Simulation summary

We ran GGA-PBEsol on Pd2AgAs (space group Fm-3m, no. 225) and found that its compression modulus is 157 GPa.
When LaZrCu2Sb2 (space group P-3m1, no. 164) is calculated with GGA-PBEsol, the compression modulus is 99 GPa.
When hexagonal rhodium monoboride is calculated with GGA-PBEsol, the compression modulus is 303 GPa.
We ran MACE-MPA-0 (machine-learned potential) on Li12BiSb3 (space group Pm-3m) and found that its compression modulus is 32 GPa.
We ran GGA-PBEsol on Sc2Cu3In2 (space group R-3m) and found that its compression modulus is 85 GPa.
When TlZnInI2Br4 (space group C2) is calculated with GGA-PBEsol, the compression modulus is 18 GPa.
When NbWMoC3 (space group Cm) is calculated with GGA-PBEsol, the compression modulus is 350 GPa.
When NiCo2Sn2 (space group P-6m2, no. 187) is calculated with PET-OMat-S (machine-learned potential) (remark: not the ground state), the compression modulus is 123 GPa.